Computed values

## P4/nmm ThOS(001) on P-3m1 MgAl2C2(0001)
r²SCAN+rVV10 results
work of separation: 0.668 J/m²
shortest distance across: 2.40 Å
interface dipole: 0.756 eV

## cubic MgAl₂O₄(110)/rhombohedral RbLaO₂(101̄4) junction
r²SCAN+rVV10 results
work of separation: 1.20 J/m²
shortest distance across: 1.82 Å
interface dipole: 2.25 eV

## tetragonal AgAlTe₂(110)/tetragonal ZrSiO₄(110) junction
r²SCAN+rVV10 results
work of separation: 0.569 J/m²
shortest distance across: 1.81 Å
interface dipole: 0.325 eV

## monoclinic ZrO₂(111̄)/hexagonal CdSe(101̄0) junction
r²SCAN+rVV10 results
work of separation: 0.648 J/m²
shortest distance across: 2.37 Å
interface dipole: -0.713 eV

## cubic Pd₃Sn(100)/cubic KF(100) junction
r²SCAN+rVV10 results
remark: this method failed a lab check: work of separation
work of separation: 0.444 J/m²

## P4/mmm NbRu(101) on P42/mnm IrO2(100)
r²SCAN+rVV10 results
work of separation: 4.74 J/m²
shortest distance across: 2.06 Å
contact potential: -1.71 eV

## tetragonal Sn(101)/rhombohedral NaN₃(011̄2) junction
r²SCAN+rVV10 results
remark: this method failed a lab check: work of separation
work of separation: 0.282 J/m²

## cubic TbTe(100)/hexagonal Ru(0001) junction
r²SCAN+rVV10 results
work of separation: 2.47 J/m²
shortest distance across: 2.64 Å
contact potential: -1.85 eV